First-principles data

compound & system & functional & remark & result \\
\hline
amorphous Si3N4 with 4.3 NH2 and 4.3 NH per nm² & etch step (*N)Si(OH)3 + H2O(g) → *NH + Si(OH)4(g) (H2O breaking the last Si-N back bond; once the site has reacted with 2 H2O), at the Si that starts bonded to O at 1.62, O at 1.64, O at 1.64 and N at 1.75 Å, whose 1.75 Å bond breaks, 1.16 nm² cell & HSE06-D3(BJ)//r2SCAN+rVV10 & one patch of a glass that a learned potential made; one site of one small amorphous model; the surface is metastable, as it has a lower form & calculated band gap of the thin slab before the reaction step, including surface states 4.82 eV; E$_{HOMO}$ − E$_{vac}$ of the slab before reaction -5.97 eV; vacuum-aligned LUMO level of the starting slab -1.15 eV; calculated electronic band gap of the thin slab in the transition structure, with surface states included 4.66 eV \\
Si(111) with a single hydrogen atom chemisorbed on each first-layer silicon atom & etch step (*Si)3Si• + CH3F(g) → (*Si)3SiF + CH3(g) (the dangling bond taking F from CH3F), simulation cell of 1.15 nm² & HSE06-D3(BJ)//r2SCAN+rVV10 & its k-points omit Γ, so the gap may be too wide & calculated band gap of the thin slab before the reaction step, including surface states 1.49 eV; E$_{HOMO}$ − E$_{vac}$ of the slab before reaction -5.30 eV; vacuum-aligned LUMO level of the starting slab -3.80 eV; calculated electronic band gap of the thin slab in the transition structure, with surface states included 0.85 eV; calculated HOMO–LUMO gap of the thin slab after the step (including surface states, any gaseous product removed) 1.84 eV; vacuum-referenced energy of the slab's highest occupied state after reaction and desorption of any volatile product -5.50 eV \\
amorphous SiO$_{2}$ slab terminated with OH at an areal density of 4.1 nm⁻² & etch step (*O)SiF3 + HCOOH(g) → *OH + SiF3(OCHO)(g) (HCOOH breaking the last Si-O back bond; once the site has reacted with 2 HF), Si site with initial Si-F bond lengths of 1.56, 1.57 and 1.57 Å and Si-O of 1.60 Å, cleavage of the 1.60 Å bond, 1.45 nm² surface cell & HSE06-D3(BJ)//r2SCAN+rVV10 & one patch of a glass that a learned potential made; one site of one small amorphous model; the saddle covers only a later part of the step; the surface is metastable, as it has a lower form & calculated electronic band gap of the thin slab in the transition structure, with surface states included 7.40 eV \\
Ge(100)-(2×1), with one H on each dimer atom & etch step (*Ge)2(*GeH)GeF + HF(g) + HF(g) → (*Ge)2GeF2 + *GeH2 + HF(g) (HF breaking the Ge-Ge dimer bond, with a second HF as the proton's relay), 1.28 nm² cell & r2SCAN+rVV10 & its k-points omit Γ, so the gap may be too wide & calculated band gap of the thin slab before the reaction step, including surface states 1.39 eV; calculated electronic band gap of the thin slab in the transition structure, with surface states included 1.23 eV; calculated HOMO–LUMO gap of the thin slab after the step (including surface states, any gaseous product removed) 1.46 eV \\
hydrogen-passivated Si$_{0.5}$Ge$_{0.5}$(100)-2×1 surface with a single H bonded to every dimer atom & etch step (*Si)SiF3 + HF(g) → *SiH + SiF4(g) (HF breaking the last Si-Si back bond; once the site has reacted with 2 HF), Si site with initial bond lengths Si–F 1.58, 1.59, 1.59 Å and Si–Si 2.33 Å, 2.33 Å bond cleaved, 1.22 nm² cell & HSE06-D3(BJ)//r2SCAN+rVV10 & its k-points omit Γ, so the gap may be too wide; one random arrangement of the alloy & calculated band gap of the thin slab before the reaction step, including surface states 2.20 eV; E$_{HOMO}$ − E$_{vac}$ of the slab before reaction -5.57 eV; vacuum-aligned LUMO level of the starting slab -3.37 eV; calculated electronic band gap of the thin slab in the transition structure, with surface states included 2.19 eV \\
clean Si(001)-2×1, with its top layer of P & neutral Sn atom on Si's site, in-plane supercell area of 2.36 nm² & HSE06-D3(BJ)//r2SCAN+rVV10 & includes a rearrangement of the surface; its k-points omit Γ, so the gap may be too wide & calculated gap of the thin slab with its surface states (with Sn in the third atomic layer (under a dimer row)) 1.60 eV; highest occupied level of the slab (with Sn in the third atomic layer (under a dimer row), relative to vacuum) -6.06 eV; lowest unoccupied level of the slab (with Sn in the third atomic layer (under a dimer row), relative to vacuum) -4.46 eV \\